{"compound": "ScGaO3", "space_group": "C2/m, #12", "method": "MACE-MPA-0 (machine-learned potential)", "elastic Debye temperature [K]": 565.7}
{"compound": "MgCd4HgS6", "space_group": "Cm, #8", "method": "SevenNet-0 (machine-learned potential)", "elastic Debye temperature [K]": 204.5}
{"compound": "ordered CsPbBr0.5Cl2.5", "space_group": "I4/mmm, #139", "method": "MACE-MPA-0+D3(BJ) (machine-learned potential)", "elastic Debye temperature [K]": 157.4}
{"compound": "ordered GeTe0.25Se0.75", "space_group": "R3m, #160", "method": "PET-OMAD-S (machine-learned potential)", "elastic Debye temperature [K]": 228.9}
{"compound": "Li2ZnSi2O6", "space_group": "P2, #3", "method": "MACE-MPA-0 (machine-learned potential)", "elastic Debye temperature [K]": 538.4}
{"compound": "Sc3AlN4", "space_group": "Pm-3m", "method": "DFT (LDA)", "elastic Debye temperature [K]": 958.9}
{"compound": "BaLi2GeSe4", "space_group": "I-42m, #121", "method": "r2SCAN+D3(BJ)-ATM", "elastic Debye temperature [K]": 240.6}
{"compound": "ordered Rb0.5K0.5LaMg2O4", "space_group": "I4/mmm, #139", "method": "MACE-MPA-0 (machine-learned potential)", "elastic Debye temperature [K]": 415.8}
{"compound": "ordered In0.625Al0.375As0.125P0.125Sb0.75", "space_group": "Pm, #6", "method": "DFT-PBEsol", "remark": "doubtful", "elastic Debye temperature [K]": 231.7}
{"compound": "ordered Mg0.5Zn0.5Se", "space_group": "P3m1, #156", "method": "DFT-PBEsol", "elastic Debye temperature [K]": 246.1}
{"compound": "NiPtGeSi", "space_group": "Pmn2_1, #31", "method": "DFT-PBE", "elastic Debye temperature [K]": 329.6}
{"compound": "GeSi4C", "space_group": "P3m1, #156", "method": "DFT-PBE", "elastic Debye temperature [K]": 594.1}
{"compound": "ScInN2", "space_group": "R-3m", "method": "DFT-PBE", "elastic Debye temperature [K]": 572.5}
{"compound": "In4SeS3", "space_group": "Pm-3m", "method": "DFT (LDA)", "elastic Debye temperature [K]": 204.6}
{"compound": "ordered PbTe0.25S0.25Se0.5", "space_group": "I4/mmm, #139", "method": "DFT-PBEsol", "elastic Debye temperature [K]": 201.4}
{"compound": "ordered CuAl0.5In0.5Se2", "space_group": "I-4, #82", "method": "DFT-PBE", "elastic Debye temperature [K]": 254.4}